Simulation summary

Within r²SCAN, the (110) surface of Ru4GeSi3 (P4/mmm) (8.3 Å film) is found to have a ⟨d<sub>NN</sub>⟩ of 2.480 angstrom, a film thickness (nucleus to nucleus) of 6.848 angstrom and a shortest interatomic distance d<sub>min</sub> of 2.422 angstrom.

Within GGA-PBEsol, RbNaTlBi (R3m, rhombohedral) is found to have a formation energy of -0.3 eV per atom.

Within HSEsol, the (10-10) facet of Sc<sub>4</sub>Ru<sub>3</sub>Ga (R-3m, rhombohedral) (3.9 Å film) is found to have an electronic density of states near the Fermi level (within about 0.2 eV) of 0.418 states/eV per atom.

LiCa<sub>4</sub>Sc<sub>3</sub> (Cmmm, orthorhombic) was studied in r²SCAN-L, where its calculated bandgap energy equals 0.0 eV.